amorphous InGaZnO4 with a low mass density of 5.53 g cm⁻³, O atom (bonded to 3 In and 1 Ga; 2.77 Å from the defect) at an O vacancy (charge 0; the missing O was bonded to 2 Ga and 3 Zn; nearest metals Zn at 1.7 Å, Ga at 1.7 Å, Ga at 2.3 Å, Zn at 2.4 Å and Zn at 2.5 Å) by r2SCAN (remark: such values missed their lab check; a learned potential made the glass) -> ¹⁷O QCC (C_Q) -2.57 MHz, asymmetry parameter of the nuclear quadrupole interaction 0.68
reaction Si(CH3)2(N(C(CH3)(NCH3))(CH3))* → Si(CH3)(N(C(CH3)(NCH3))(CH3))* + CH3* on Ni(111) by rev-vdW-DF2 (remark: this method missed its lab check) -> Ea from the adsorbed reactant 0.74 eV
isolated system of one neutral bromine atom and one neutral bismuth atom, lowest potential curve found, separated-atom asymptote set to zero by scalar-relativistic PBE0 (remark: not checked against measurements; lacks spin-orbit coupling, which matters here) -> interaction energy at a separation of 1.1 Å 170.5 eV, interaction energy at a separation of 1.2 Å 112.8 eV, interaction energy at a separation of 1.3 Å 75.53 eV, interaction energy at a separation of 1.4 Å 50.60 eV, interaction energy at a separation of 1.5 Å 33.57 eV, interaction energy at a separation of 1.6 Å 21.80 eV
isolated system of one neutral bromine atom and one neutral silver atom, lowest potential curve found, separated-atom asymptote set to zero by scalar-relativistic CCSD(T) (remark: not checked against measurements) -> interaction energy at a separation of 1.6 Å 9.807 eV, interaction energy at a separation of 1.8 Å 1.940 eV, interaction energy at a separation of 2 Å -1.370 eV, interaction energy at a separation of 2.2 Å -2.591 eV
C54 TiSi2(001) / one sheet of graphene / bcc Mo(110) junction, listed from the bottom up, matched at 7:28:21 surface cells, strained by up to 2.9%, each crystal's close-packed rows turned from the last one's by 7° then 4°, with a the shortest axis and c the longest, taking the sheet's zigzag rows by r²SCAN+rVV10 (remark: an idealized interface) -> areal net Bader charge density of the lower TiSi2 slab 1.1 e/nm², net Bader charge per area of the graphene -4.6 e/nm², net Bader charge per unit area of the upper Mo 3.5 e/nm²
a-HfO2 (6.7 OH/nm²), surface Hf atom (bonded to 6 O, and to Cl of the adsorbate; 3.2 Å below the adsorbate-free surface's top heavy atom) beside intact adsorbed MoOCl4, adsorbed at a surface density of 0.84 × 10¹⁴ per cm² by PBEsol ΔSCF on r²SCAN+rVV10 geometries (remark: its lab check passed, but had no case like this; one small patch, and a learned potential made the glass; at best metastable, as a reacted form is lower; a bond of the surface opens; less sure for a transition metal in a compound) -> ΔEB(Hf 4f7/2) relative to the substrate line 0.52 eV
NH2-adsorbed α-cristobalite SiO2 (101) surface, 4.9 single silanol groups/nm², molecular adsorbate, areal density 0.61 nm⁻² by HSE06-D3//r²SCAN+rVV10 (remark: the same calculation in r2SCAN+rVV10 missed its lab check) -> adsorbate binding energy Eb (more negative = stronger binding) -0.59 eV
amorphous Ga2O3, Ga atom (bonded to 5 O; to 4 O without the defect; 2.72 Å from the defect) at interstitial H (charge -1; as a hydroxyl; nearest metals Ga at 2.4 Å, Ga at 2.6 Å, Ga at 2.7 Å, Ga at 2.8 Å and Ga at 2.9 Å) by r2SCAN (remark: such values missed their lab check; a learned potential made the glass; metals trap two of the electrons, and in HSE06 such forms are almost never as stable as charge +1; includes a lasting rearrangement of the glass) -> C_Q (e²qQ/h) of ⁷¹Ga -14.5 MHz, asymmetry parameter of the nuclear quadrupole interaction 0.83